Computed values

M-phase (P21/c) HfO2 (-111) film with 5 layers of metal ions and vacuum on both sides, surface loading of 3 NH3 for every 44 Å² of each face; r2SCAN+rVV10 (remark: not checked against measurements; sensitive to the arrangement of H); magnitude of the difference between its faces' vacuum levels: 0.01 eV; change in ionisation energy from the bare film (from the bulk band edge, mean of both faces): -2.81 eV
M-phase (P21/c) ZrO2 (010) film with 6 layers of metal ions and vacuum on both sides, surface loading of 2 HF for every 27 Å² of each face; PBEsol on r2SCAN+rVV10 geometries (remark: not checked against measurements; sensitive to the arrangement of H); magnitude of the difference between its faces' vacuum levels: 0.00 eV
M-phase (P21/c) Hf0.5Zr0.5O2 (-101) film with 8 layers of metal ions and vacuum on both sides, ordering: alternating Hf/Zr planes, surface substitution: O → NH, 3 per face per cell, cell area: 35 Å²; PBEsol on r2SCAN+rVV10 geometries (remark: not checked against measurements; sensitive to the arrangement of H); magnitude of the difference between its faces' vacuum levels: 0.01 eV